Calculated properties

PBEsol + transition-state theory with r2SCAN vibrations predicts that Al3Nb in I4/mmm (stoichiometric crystal, D022 structure) (remark: the same calculation in r2SCAN missed its lab check on diffusion in compounds; leaves out a mechanism that could be faster; a lower path may exist) has a Arrhenius activation energy at 300 °C of the net-transport (not tracer) diffusivity of Nb (in the basal plane) of 4.70 eV, a log10 of the net-transport (not tracer) diffusivity of Nb in cm²/s at 100 °C (in the basal plane) of -63.7, a log10 of the net-transport (not tracer) diffusivity of Nb in cm²/s at 300 °C (in the basal plane) of -41.6 and a log10 of the net-transport (not tracer) diffusivity of Nb in cm²/s at 400 °C (in the basal plane) of -35.4.